Formula & Symmetry & Case & Functional & Remark & Result \\
\hline
TaMo$_3$Se$_7$Te & Cm, #8 & neutral vacancy on the Se sublattice (site 3 of 7), 24-atom cell & HSE06 & - & electronic density of states near the Fermi level (within about 0.4 eV) 0.154 states/eV per atom \\
Rb$_2$AcOsO$_6$ & Fm$\bar{3}$m, #225 & Cl dopant on an O site, 16.7% Cl & v2-sregTM & - & electronic density of states near the Fermi level (within about 0.4 eV) 0.659 states/eV per atom \\
Ti$_2$Ni$_2$Ga & P4/mbm, #127 & neutral antisite Ga on the Ti sublattice, 30-atom cell & HSE06 & - & electronic density of states near the Fermi level (within about 0.4 eV) 0.428 states/eV per atom \\
SrNi$_4$O$_8$ & R$\bar{3}$m, #166 & Co dopant on a Ni site (site 1 of 2), 6.25% Co & r2SCAN & - & electronic density of states near the Fermi level (within about 0.4 eV) 0.443 states/eV per atom; spin polarization ratio near the Fermi energy 29.53 %; total magnetization of the cell 6.882 μB; largest on-site spin moment 1.657 μB \\
Ni2Cu4Al9 & P-3m1 & Co substituting for Cu (next to 8 Al and 3 Ni), 1 in 12 & HSE06 & - & electronic density of states near the Fermi level (within about 0.4 eV) 0.161 states/eV per atom \\
ordered Si$_{1.5}$Ge$_{0.5}$C & P$\bar{4}$m2, #115 & neutral F interstitial, 48-atom cell & r2SCAN+D3(BJ)+SOC & - & electronic density of states near the Fermi level (within about 0.4 eV) 0.152 states/eV per atom \\
TaMnIr2 & P4/mmm & Pb substituting for Ta, 1 in 8 & r2SCAN & - & electronic density of states near the Fermi level (within about 0.4 eV) 0.702 states/eV per atom; spin polarization ratio near the Fermi energy -16.34 %; total magnetization of the cell 21.58 μB; largest on-site spin moment 3.138 μB \\
BaCaZn$_2$Ge$_2$ & P$\bar{3}$m1, #164 & - & PBEsol & - & electronic density of states near the Fermi level (within about 0.4 eV) 0.271 states/eV per atom \\
NbW3CN3 & P-6m2 & - & r2SCAN & - & electronic density of states near the Fermi level (within about 0.4 eV) 0.339 states/eV per atom \\
Zr2Co2Al & P4/mbm & neutral O interstitial, 30-atom cell & PBEsol & - & electronic density of states near the Fermi level (within about 0.4 eV) 0.838 states/eV per atom \\
SrCuP & P$\bar{6}$m2, #187 & - & r2SCAN+SOC & - & electronic density of states near the Fermi level (within about 0.4 eV) 0.207 states/eV per atom \\
Sc$_3$As$_2$ & Pnma, #62 & neutral vacancy on the As sublattice (8-fold site), 40-atom cell & r2SCAN & - & electronic density of states near the Fermi level (within about 0.4 eV) 0.771 states/eV per atom \\
tistarite (Ti$_2$O$_3$) & - & - & MS-PBEl & - & electronic density of states near the Fermi level (within about 0.4 eV) 0.494 states/eV per atom \\
Nb$_2$GaN & P6$_3$/mmc, #194 & - & PBEsol & - & electronic density of states near the Fermi level (within about 0.4 eV) 0.480 states/eV per atom \\
IrCu$_2$Al$_9$ & P4/mmm, #123 & neutral vacancy on the Ir sublattice, 48-atom cell & HSE06 & - & electronic density of states near the Fermi level (within about 0.4 eV) 0.283 states/eV per atom \\
Sc$_2$Se & P$\bar{3}$m1, #164 & Te dopant on a Se site, 1 in 9 & PBEsol & - & electronic density of states near the Fermi level (within about 0.4 eV) 1.121 states/eV per atom \\
CsK$_2$OsO$_4$ & I$\bar{4}$m2, #119 & - & PBEsol & - & electronic density of states near the Fermi level (within about 0.4 eV) 0.441 states/eV per atom; spin polarization ratio near the Fermi energy 64.41 %; largest on-site spin moment 0.423 μB \\
Pd$_4$Ni$_2$Ge$_2$Si & Amm2, #38 & - & r2SCAN-L & - & electronic density of states near the Fermi level (within about 0.4 eV) 0.286 states/eV per atom \\
A15 Nb$_3$Pt & - & Ni dopant on a Pt site, 25% Ni & HSE03 & doubtful: the average over energy may be far from the value at the Fermi level itself, and can even change the other way & electronic density of states near the Fermi level (within about 0.4 eV) 0.877 states/eV per atom \\
TiNb$_4$C$_4$ & I4/m, #87 & neutral antisite Nb on the Ti sublattice, 36-atom cell & PBEsol & - & electronic density of states near the Fermi level (within about 0.4 eV) 0.433 states/eV per atom \\
Y$_3$VPd$_{12}$ & P4/mmm, #123 & neutral vacancy on the Y sublattice (site 2 of 2), 32-atom cell & BEEF-vdW & - & electronic density of states near the Fermi level (within about 0.4 eV) 0.732 states/eV per atom \\
Sc$_3$GaO & P6$_3$/mmc, #194 & neutral vacancy on the O sublattice, 30-atom cell & HSE06 & - & electronic density of states near the Fermi level (within about 0.4 eV) 0.721 states/eV per atom \\
NbWMo$_2$Te$_8$ & P$\bar{6}$m2, #187 & - & rVV10 & - & electronic density of states near the Fermi level (within about 0.4 eV) 0.344 states/eV per atom \\
Hf$_4$GeC$_2$Bi & P$\bar{6}$m2, #187 & - & r2SCAN & - & electronic density of states near the Fermi level (within about 0.4 eV) 0.398 states/eV per atom \\
orthorhombic LaTiO$_3$ & - & Bi dopant on a Ti site, 1 in 8 & r2SCAN+SOC & - & electronic density of states near the Fermi level (within about 0.4 eV) 0.494 states/eV per atom \\
Au$_2$Ag & Pnma, #62 & neutral antisite Ag on the Au sublattice (site 2 of 2), 24-atom cell & PBEsol & - & electronic density of states near the Fermi level (within about 0.4 eV) 0.262 states/eV per atom \\
Y2ScTe2 & P4/mbm & Ti substituting for Y, 1 in 12 & r2SCAN & - & electronic density of states near the Fermi level (within about 0.4 eV) 0.868 states/eV per atom \\
HfCo$_2$NiSi$_5$ & P3m1, #156 & Ga dopant on a Si site (site 5 of 5), 1 in 20 & AM05 & - & electronic density of states near the Fermi level (within about 0.4 eV) 0.403 states/eV per atom \\
Rb2PdAgF6 & I4/mmm & Ba substituting for Rb, 1 in 6 & mBEEF & - & electronic density of states near the Fermi level (within about 0.4 eV) 0.317 states/eV per atom \\
antiperovskite Yb$_3$SnO & - & Bi dopant on a Sn site, 1 in 8 & rev-vdW-DF2 & doubtful & electronic density of states near the Fermi level (within about 0.4 eV) 0.083 states/eV per atom \\
TaW$_7$ & R$\bar{3}$m, #166 & neutral B interstitial, 32-atom cell & PBEsol & - & electronic density of states near the Fermi level (within about 0.4 eV) 0.432 states/eV per atom \\
TiTaPt$_2$Al$_4$ & Pmm2, #25 & neutral C interstitial, 32-atom cell & HSE06 & - & electronic density of states near the Fermi level (within about 0.4 eV) 0.394 states/eV per atom \\